Simulation summary

rev-vdW-DF2 run on Ru(dmbd)(CO) adsorbed on Ru(10-15), dmbd: 2,3-dimethylbutadiene finished: minimum Ru-Ru bond length between adsorbate and surface = 2.52 angstrom, shortest C-Ru distance (adsorbate C, surface Ru) = 2.04 angstrom, max. Ru-C bond length (adsorbate) = 2.14 angstrom, longest intra-adsorbate C-C bond length = 1.51 angstrom, C–H bond length in the adsorbate = 1.14 angstrom, C–O bond length in the adsorbate = 1.19 angstrom
rev-vdW-DF2 run on (2,4-dimethylpentadienyl)(ethylcyclopentadienyl)ruthenium adsorbed on bare RuAl(110), adsorbed as the whole molecule, 1.00 per square nanometre (remark: partly dissociated, with a bond stretched by over 18%) finished: minimum Ru_ads–Ru_surf bond length = 2.77 angstrom